ωB97M-V/SMD//B3LYP-D4 run on the aqueous cleavage of the Si-O bond of Si(OH)2-O in the ring Si(OH)2O(SiH2O)4 (a cluster model of SiO2) by HF2⁻ with NH4⁺, 3 further explicit waters, etchant at 1 mol/L, its parts already together, associative path (remark: this method missed its lab check) finished: relative electronic energy of the product complex (separated reactants set to zero) = -56.1 kJ mol⁻¹